compound	symmetry	case	method	remark	result
Ga3RuCaLi	No. 160	under biaxial strain of +1.5% in the (0001) plane	GGA-PBEsol	-	N(E) within ~0.2 eV of E_F 0.636 states/eV per atom; average in-plane normal stress (+ tensile, − compressive) 2.051 GPa
Heusler SnCo2Hf	-	-	HSE	-	N(E) within ~0.2 eV of E_F 0.244 states/eV per atom; spin polarization P close to the Fermi level -7.93 %; largest local spin magnetic moment μ_spin 1.422 Bohr magnetons
Al8Mg	No. 139	-	PBEsol+D3(BJ)	doubtful	N(E) within ~0.2 eV of E_F 0.358 states/eV per atom
CoMo2P	No. 38	lattice fixed to that of Ta2CoP	HSE	-	N(E) within ~0.2 eV of E_F 0.235 states/eV per atom; average Fermi velocity 2.993 10⁵ m/s
ScPd4ZnGa2	P4/mmm	-	OFR2	-	N(E) within ~0.2 eV of E_F 0.485 states/eV per atom
Ba2Au3Si	Pmm2	-	HSE	-	N(E) within ~0.2 eV of E_F 0.436 states/eV per atom
V2NbC	No. 63	-	HSE12s	-	N(E) within ~0.2 eV of E_F 0.286 states/eV per atom
Hf2CSb	No. 166	lattice fixed to that of Ti2CSb	r²SCAN	-	N(E) within ~0.2 eV of E_F 0.474 states/eV per atom; average Fermi velocity 5.715 10⁵ m/s; isotropically averaged Drude plasma energy 5.565 eV; basal-plane Drude plasma energy ħω_p 6.199 eV; intraband plasma frequency ω_p (E ∥ c) 4.004 eV; ⟨ρλ⟩ (orientational average) 10.35 10⁻¹⁶ Ω m²